First-principles data

PBEsol ΔSCF on r2SCAN+rVV10 geometries run on silanol-terminated SiO2 (α-cristobalite, (101) face) with 4.9 single ≡Si–OH sites per nm², C atom (in C3H9ClSbSeSi; bonded to 3 H and Si; one of 3 alike) of the adsorbed product of the step O-SbCl2* + Se(SiMe3)2 → O-SbCl(Se(SiMe3))* + SiMe3Cl (earlier: SbCl3 binds at O-H and loses Cl as HCl), adsorbed at an areal density of 0.61/nm² (remark: not checked against measurements; the product may have lower forms; less sure, as electrons probably drifted into a level that the hole pulls down) finished: core-level C 1s binding-energy shift (relative to C bonded to 3 H and Si in gaseous Se(SiMe3)2) = -0.29 eV
HSE06 ΔSCF on r2SCAN+rVV10 geometries run on hydroxylated monoclinic HfO2(-111), with 2.3 terminal OH and 2.3 bridging OH per nm², C atom (bonded to 4 C) of intact adsorbed dicobalt hexacarbonyl tert-butylacetylene, coverage 0.76 per nm² (remark: not checked against measurements; less sure, as electrons probably drifted into a level that the hole pulls down) finished: core-level C 1s binding-energy shift (relative to C bonded to 4 C in gaseous CCTBA) = -0.06 eV